Calculated properties

Cl6KV (F-43m) by r2SCAN -> lattice parameter a 9.696 angstrom
AlGaOSc6 (F-43m) by SCAN+rVV10 -> DOS within ~0.4 eV of E_F 0.969 states/eV per atom, E_mix (ref. Sc6Ga2O and Sc6Al2O, both Fm-3m) 0.804 meV/atom